Simulation summary

According to r2SCAN, decohesion at a (100) layer of interstitial helium atoms in Mo (Im-3m, #229) (2.52 He atoms/nm² (1 per 4 primitive surface cells), charge-neutral supercell, cleaved between atomic layers 1.58 Å apart) (remark: not checked against measurements; r2SCAN probably overstates the clean faces' magnetism) has a change in unrelaxed cleavage energy per He atom with respect to the pristine crystal of -4.65 eV, a critical cleavage stress σc for rigid separation of 31.4 GPa and a relative change in maximum cleavage stress compared with the pristine crystal of -26.7 %.